Simulation summary

Calculations on niobium-doped WSe<sub>2</sub> with a dopant concentration of 10^20.7 cm⁻³, annealed at 425 °C after growth at 1100 °C, an anion share of 0.3 and a hydrogen partial pressure of 10^−3.5 bar with our DFT code (r²SCAN) yield a log10 hole carrier concentration (cm-3) of 20.70, an acceptor ionization energy of 0.0823 eV, a log10 of the solubility limit in cm⁻³ of 21.08 and a dopant chemical potential relative to saturation of -0.265 eV.

Calculations on Al-doped 4H-SiC (N_Al = 10^18.3 cm⁻³, T<sub>growth</sub> = 1800 °C, anion share = 1) with HSE06 defect energies in mass action yield a log10 hole carrier concentration (cm-3) of 17.26, a base-10 logarithm of the compensating charge per cubic centimeter of 12.8 and a dopant chemical potential relative to saturation of -1.15 eV.

Calculations on CuGaSe<sub>2</sub> with Zn impurities at 10^16 cm⁻³, obtained under growth conditions of T = 810 °C, anion share 1 and Cu share 1 with VASP (PBEsol with hybrid band edges) yield a log10 hole carrier concentration (cm-3) of 18.28, a base-10 logarithm of the compensating charge per cubic centimeter of 20.3 and a dopant chemical potential relative to saturation of -1.28 eV.

With VASP (PBEsol with hybrid band edges), we obtain for GaSb with 10^19 silicon dopant atoms per cubic centimetre, synthesized at 700 °C with the anion share set to 0 a log10 hole carrier concentration (cm-3) of 19.23, an acceptor ionization energy of 0.0101 eV and a dopant chemical potential relative to saturation of -0.361 eV.

Calculations on GaAs with 10^16.62 magnesium dopant atoms per cubic centimetre, synthesized at 600 °C with the anion share set to 0.25 with VASP (PBEsol with hybrid band edges) yield a log10 hole carrier concentration (cm-3) of 16.61, an acceptor ionization energy of 0.0203 eV and a dopant chemical potential relative to saturation of -0.390 eV.

With our DFT code (r²SCAN), we obtain for MoSe<sub>2</sub> with 10^20.6 niobium dopant atoms per cubic centimetre, synthesized at 900 °C with the anion share set to 0.8 a log10 hole carrier concentration (cm-3) of 20.60, an acceptor ionization energy of 0.0840 eV, a log10 of the solubility limit in cm⁻³ of 20.85 and a dopant chemical potential relative to saturation of -0.150 eV.

Calculations on BAs with 10^18 beryllium dopant atoms per cubic centimetre, synthesized at 900 °C with the anion share set to 1 with VASP (PBEsol with hybrid band edges) yield a log10 hole carrier concentration (cm-3) of 17.85, an acceptor ionization energy of 0.0474 eV, a log10 of the solubility limit in cm⁻³ of 19.22 and a dopant chemical potential relative to saturation of -0.574 eV.

Calculations on MoS2, doped with 10^20.7 cm⁻³ Ta, grown at 600 °C with anion share 1 and 10^−4 bar of hydrogen, annealed at 600 °C with VASP (PBEsol with hybrid band edges) (remark: hydrogen from H2 or its compound with the anion, whichever gives it the lower chemical potential) yield a log10 hole carrier concentration (cm-3) of 20.70, an acceptor ionization energy of 0.190 eV and a dopant chemical potential relative to saturation of 0.577 eV.

Calculations on SnS, doped with 10^18.75 cm⁻³ Na, grown at 520 °C with anion share 1 with our DFT code (r²SCAN) yield a log10 hole carrier concentration (cm-3) of 20.09, an acceptor ionization energy of 0.00141 eV, a base-10 logarithm of the compensating charge per cubic centimeter of 13.34 and a dopant chemical potential relative to saturation of -0.404 eV.

With our DFT code (r²SCAN), we obtain for CdTe with 10^16.8 phosphorus dopant atoms per cubic centimetre, synthesized at 480 °C with the anion share set to 0.42 a log10 hole carrier concentration (cm-3) of 16.78, a log10 of the solubility limit in cm⁻³ of 18.33 and a dopant chemical potential relative to saturation of -0.440 eV.

With VASP (PBEsol with hybrid band edges), we obtain for 950 °C-grown Si with 10^19.1/cm³ Ga doping a log10 hole carrier concentration (cm-3) of 19.10 and a base-10 logarithm of the compensating charge per cubic centimeter of 13.25.

Calculations on ZnTe with 10^16.89 phosphorus dopant atoms per cubic centimetre, synthesized at 1000 °C with the anion share set to 0.31 with VASP (PBEsol) yield a log10 hole carrier concentration (cm-3) of 18.61, an acceptor ionization energy of 0.0447 eV, a base-10 logarithm of the compensating charge per cubic centimeter of 14.15 and a dopant chemical potential relative to saturation of -1.25 eV.

Calculations on magnesium-doped GaP containing 45 mol% InP, with a dopant concentration of 10^18.27 cm⁻³, after growth in 10^−1 bar of hydrogen at 1000 °C and anion share 0.65 followed by annealing at 475 °C with our DFT code (r²SCAN) yield a log10 hole carrier concentration (cm-3) of 18.17, a base-10 logarithm of the compensating charge per cubic centimeter of 13.59 and a dopant chemical potential relative to saturation of -0.526 eV.

With HSE (33% exact exchange) defect energies in mass action, we obtain for GaP with 35% GaAs, doped with 10^19.3 cm⁻³ Zn, grown at 1000 °C with anion share 0.45 a log10 hole carrier concentration (cm-3) of 19.30 and a dopant chemical potential relative to saturation of -0.221 eV.

With VASP (PBEsol with hybrid band edges), we obtain for GaAs with 10^19.15 zinc dopant atoms per cubic centimetre, synthesized at 800 °C with the anion share set to 0.7 a log10 hole carrier concentration (cm-3) of 19.15, a base-10 logarithm of the compensating charge per cubic centimeter of 16.57, a log10 of the solubility limit in cm⁻³ of 20.16 and a dopant chemical potential relative to saturation of -0.432 eV.

With our DFT code (r²SCAN), we obtain for ZnTe with 10^19.1 phosphorus dopant atoms per cubic centimetre, synthesized at 1000 °C with the anion share set to 0.27 a log10 hole carrier concentration (cm-3) of 19.10, an acceptor ionization energy of 0.0447 eV and a dopant chemical potential relative to saturation of -0.703 eV.

With VASP (PBEsol), we obtain for tantalum-doped WS<sub>2</sub> with a dopant concentration of 10^20.7 cm⁻³, annealed at 425 °C after growth at 600 °C, an anion share of 0.3 and a hydrogen partial pressure of 10^−3.5 bar (remark: hydrogen from H2 or its compound with the anion, whichever gives it the lower chemical potential) a log10 hole carrier concentration (cm-3) of 20.70 and a dopant chemical potential relative to saturation of 0.0162 eV.

Calculations on GaAs with 10^17.8 beryllium dopant atoms per cubic centimetre, synthesized at 850 °C with the anion share set to 0.5 with our DFT code (r²SCAN) yield a log10 hole carrier concentration (cm-3) of 17.75, an acceptor ionization energy of 0.0202 eV, a log10 of the solubility limit in cm⁻³ of 20.64 and a dopant chemical potential relative to saturation of -1.28 eV.

Calculations on CuInSe2, doped with 10^15 cm⁻³ Na, grown at 350 °C with anion share 1 and copper share 0.75 with our DFT code (r²SCAN) yield a log10 hole carrier concentration (cm-3) of 21.08, a base-10 logarithm of the compensating charge per cubic centimeter of 18.34 and a dopant chemical potential relative to saturation of -0.323 eV.

Calculations on ZnSe with 10^15.9 lithium dopant atoms per cubic centimetre, synthesized at 500 °C with the anion share set to 1 with our DFT code (r²SCAN) yield a log10 hole carrier concentration (cm-3) of 16.10, an acceptor ionization energy of 0.0820 eV and a dopant chemical potential relative to saturation of -0.955 eV.

Calculations on InSe with 10^17.7 cadmium dopant atoms per cubic centimetre, synthesized at 650 °C with the anion share set to 1 with our DFT code (r²SCAN) yield a log10 hole carrier concentration (cm-3) of 17.54, a base-10 logarithm of the compensating charge per cubic centimeter of 14.9 and a dopant chemical potential relative to saturation of 0.0253 eV.

With HSE (33% exact exchange) defect energies in mass action, we obtain for CuBr, doped with 10^16 cm⁻³ Na, grown at 190 °C with anion share 0.74 a log10 hole carrier concentration (cm-3) of 17.74, a base-10 logarithm of the compensating charge per cubic centimeter of 12.84, a log10 of the solubility limit in cm⁻³ of 14.62 and a dopant chemical potential relative to saturation of 0.126 eV.

With our DFT code (r²SCAN), we obtain for Cu<sub>2</sub>O with 10^18 sodium dopant atoms per cubic centimetre, synthesized at 600 °C with the anion share set to 0.4 a log10 hole carrier concentration (cm-3) of 19.14 and a base-10 logarithm of the compensating charge per cubic centimeter of 13.69.

Calculations on a 4H-SiC crystal grown in hydrogen (10^−4 bar, 1400 °C, anion share 0.9) with In incorporated at 10^16.2 cm⁻³ and then heat-treated at 1250 °C with VASP (PBEsol) (remark: hydrogen from H2 or its compound with the anion, whichever gives it the lower chemical potential) yield a log10 hole carrier concentration (cm-3) of 15.45, an acceptor ionization energy of 0.274 eV, a log10 of the solubility limit in cm⁻³ of 12.29 and a dopant chemical potential relative to saturation of 1.30 eV.